DFT results

With GGA-PBEsol, we obtain for orthorhombic Cd$_{2}$Ta$_{8}$C$_{4}$AsP [No. 44] (remark: doubtful: it relaxed to a cell whose proportions differ from the given one's by over 8%) a density of states within about 0.4 eV of the Fermi level of 0.322 states/eV per atom and an energy of mixing from Ta4CdC2As and Ta4CdC2P in the P-6m2 structure of 4.102 meV/atom.